{"compound": "WC", "space_group": "P-6m2", "system": "interstitial Br, most stable site, Br takes a site of C and pushes that atom out, Br next to 6 W and 9 C, host C displaced off the lattice sites", "method": "DFT-r2SCAN", "Br LVM energy (lowest of 3 modes, fixed host) [meV]": 37, "Br LVM energy (middle of 3 modes, fixed host) [meV]": 39, "highest vibrational mode energy ħω of Br (host atoms fixed) [meV]": 40}
{"compound": "Ta", "space_group": "Im-3m", "system": "Br trapped at a vacancy, Br at a site neighboring 11 Ta", "method": "DFT-r2SCAN", "Br LVM energy (lowest of 3 modes, fixed host) [meV]": 7, "Br LVM energy (middle of 3 modes, fixed host) [meV]": 10, "highest vibrational mode energy ħω of Br (host atoms fixed) [meV]": 15}